Q: What does optB88-vdW give for Hf3O8Sn (P-4m2) (remark: doubtful: it includes the strain energy of another functional's geometry)?
A: The ΔE_f is -3.26 eV/atom.

Q: What does MACE-MPA-0 (machine-learned potential) give for CuGaSe2 (P3m1)?
A: The ΔE_f is -0.43 eV/atom.
Experiment gives CuGaSe2 (I-42d) a formation enthalpy of -316.6 kJ/mol, or -0.8203 eV/atom.

Q: What does PBE give for BaO6SrTi2 (Amm2) (remark: doubtful: it includes the strain energy of another functional's geometry)?
A: The ΔE_f is -3.08 eV/atom.

Q: What does PBE give for RbKLa2Te4 (C2/m)?
A: The ΔE_f is -1.49 eV/atom.

Q: What does SevenNet-0 (machine-learned potential) give for B2Ta (P6_3/mmc)?
A: The ΔE_f is -0.68 eV/atom.
Measurements on B2Ta (hexagonal, P6/mmm) find a formation enthalpy of -209.2 kJ/mol (298 K).

Q: What does vdW-DF-cx give for NaLiNbS2 (P3m1)?
A: The ΔE_f is -1.04 eV/atom.

Q: What does PBEsol give for CoLaO4Sc (I4mm)?
A: The ΔE_f is -2.57 eV/atom.

Q: What does PBEsol give for Nb2O10SbV (Pm) (remark: doubtful: it includes the strain energy of another functional's geometry)?
A: The ΔE_f is -2.16 eV/atom.

Q: What does PBEsol give for HfN2V (P4/mmm)?
A: The ΔE_f is -1.51 eV/atom.

Task: estimate the LDA result for ordered InSe0.75S0.25 (P3m1).
Answer: ΔE_f -0.53 eV/atom

Task: estimate the SevenNet-0 (machine-learned potential) result for In3LiNi6Sb3 (P-6m2).
Answer: ΔE_f -0.23 eV/atom

Q: What does PBE give for ScNbSi2 (Pmn21)?
A: The ΔE_f is -0.74 eV/atom.